Simulation summary

At the vdW-DF3-opt2 level, a neutral Te antisite on the Se site in Cd3PbSeTe3 in Pmm2, orthorhombic (32-atom supercell, referenced to the pure elements) (remark: doubtful: it includes the strain energy of another functional's geometry) shows a formation energy of 0.39 eV.
At the HSE06 level, a (100)-oriented ZnHgBeS3 surface in Imm2, orthorhombic (7.4 Å thick film) shows a calculated smallest direct gap of 2.285 eV.
At the r2SCAN+SOC level, a (100)-oriented CaSr2Ba3 surface in Cmmm, orthorhombic (6.6 Å thick film) shows a work function of 2.34 eV.
At the PBEsol level, B substituting for N in Hf5Zr2N2 in C2/m (1 in 8) (remark: doubtful: two programs disagree under PBEsol) shows a substitution energy of 3.26 eV.